Simulation summary

We ran GGA-PBEsol on Fe<sub>2</sub>PtCoNi<sub>4</sub> [P4/mmm] and found that its lowest optical phonon frequency at Γ (imaginary shown as negative) is 123.6 cm^-1.